| compound | symmetry | case | theory | remark | result |
|---|---|---|---|---|---|
| CsRhF6 | R-3, rhombohedral | - | GAM | - | net spin moment 0.25 μB per atom |
| Hf3MoC4 | Pm-3m, cubic | - | DFT (r2SCAN) | - | D(E) averaged from about 0.2 eV below to about 0.2 eV above EF 0.329 states/eV per atom; polycrystalline shear modulus in the Voigt-Reuss-Hill approximation 197.6 GPa; VRH Young's modulus 477.8 GPa; elastic stiffness constant C11 557.6 GPa; elastic stiffness constant C12 131.8 GPa; elastic stiffness constant C44 188.0 GPa |
| MnHg3Se4 | P-42m, tetragonal | - | MACE-MPA-0 (machine-learned potential) | - | bulk elastic modulus 40 GPa |
| NbWO4 | P-42_1m, tetragonal | - | DFT (r2SCAN) | - | calculated band gap 0.00 eV |
| NbAuAl | P-6m2, hexagonal | - | hybrid DFT (HSE06) | - | D(E) averaged from about 0.2 eV below to about 0.2 eV above EF 0.466 states/eV per atom; average band velocity magnitude at EF 3.300 10⁵ m/s |
| TiHfV2N4 | P3m1 | - | DFT-PBEsol | - | D(E) averaged from about 0.2 eV below to about 0.2 eV above EF 0.539 states/eV per atom; polycrystalline shear modulus in the Voigt-Reuss-Hill approximation 70.02 GPa; VRH Young's modulus 191.5 GPa; elastic stiffness constant C11 324.1 GPa; elastic stiffness constant C12 276.1 GPa; elastic stiffness constant C13 108.4 GPa |
| Ta3VC2 | Pm | - | hybrid DFT (HSE06) | - | calculated band gap 0.00 eV |
| WZnAl2 | I-4m2, tetragonal | +1% isotropic strain within the (001) plane | DFT-PBEsol | without LO-TO splitting | highest Γ-point phonon frequency 345 cm-1 |
| anti-CdI2-type Ti2O | P-3m1, trigonal | under uniaxial strain of +2% in the [1-100] direction, other dimensions fixed | hybrid DFT (HSE06) | - | D(E) averaged from about 0.2 eV below to about 0.2 eV above EF 0.251 states/eV per atom; average band velocity magnitude at EF 5.265 10⁵ m/s; elastic strain energy 5.427 meV/atom; uniaxial tensile stress (negative in compression) 7.139 GPa |
| CaMgAu2 | P4/mmm, tetragonal | - | AM05 | without LO-TO splitting | highest Γ-point phonon frequency 242 cm-1 |
| Y2SSe2 | C2/m, monoclinic | in the Sc2SSe2 lattice | DD-RSH-CAM | - | calculated Eg^dir 2.097 eV |
| Mg2Ta2IBr7 | Cm, monoclinic | - | rVV10 | - | V/N 27.1 Å3/atom |